Calculated properties

Compound & Case & Method & Remark & Voronoi spin population of the atom [electrons] \\
\hline
Si (silicon) & Tc interstitial, charge -1, spin 1, about Td symmetry, nucleus: Si with 4 Si at 2.35 to 2.36 Å, 5.93 Å from the atom with the most spin, mean of 12 alike & r²SCAN on HSE06 geometries & sensitive to the k-mesh & 0.010 \\